Calculations on monoclinic Po3AsP [#13] ((2+2) SL) with r2SCAN+D3(BJ) yield a mean P–neighbor distance (6 nearest neighbors) of 2.926 Å and a mean As–neighbor distance (6 nearest neighbors) of 2.984 Å. Calculations on monoclinic Y6AsPTe4 [#11] ((2+2) SL) with DFT (r2SCAN) yield a mean P–neighbor distance (6 nearest neighbors) of 2.806 Å and a mean As–neighbor distance (6 nearest neighbors) of 2.876 Å.